Calculated properties

r²SCAN gives tetragonal Pd2CuIn [I4/mmm] an enthalpy of formation of -0.4 eV atom⁻¹. r²SCAN+rVV10 gives V6AlGe [Pm-3] an enthalpy of formation of -0.3 eV atom⁻¹. PET-OMAD-S (machine-learned potential) predicts that V2TiSiC4 [P3m1] has an enthalpy of formation of 0.0 eV atom⁻¹. PET-OMAD-S (machine-learned potential) gives orthorhombic ordered Zn0.5Hg0.5S0.5Te0.5 [Pmm2] an enthalpy of formation of -0.4 eV atom⁻¹. PBEsol gives hexagonal Lu2CN2O2 [P63/mmc] an enthalpy of formation of -2.2 eV atom⁻¹. r²SCAN predicts that trigonal Mg6Ir2Rh [P-3m1] has an enthalpy of formation of -0.4 eV atom⁻¹. HSE06 gives tetragonal MgLaPt [P4/nmm] (remark: doubtful: it includes the strain energy of another functional's geometry) an enthalpy of formation of -0.9 eV atom⁻¹. PET-OMat-S+D3(BJ) (machine-learned potential) predicts that triclinic Ga3SeS2 [P-1] has an enthalpy of formation of -0.7 eV atom⁻¹. OFR2 predicts that rhombohedral SrAg4Sb2 [R-3m] has an enthalpy of formation of -0.3 eV atom⁻¹. PBEsol predicts that tetragonal TaTi2Al4 [I4/mmm] has an enthalpy of formation of -0.3 eV atom⁻¹. BEEF-vdW predicts that rhombohedral ordered NaGaS0.5Se1.5 [R3m] has an enthalpy of formation of -0.2 eV atom⁻¹. optB88-vdW gives trigonal Ca2CdO3 [P-3m1] an enthalpy of formation of -2.8 eV atom⁻¹.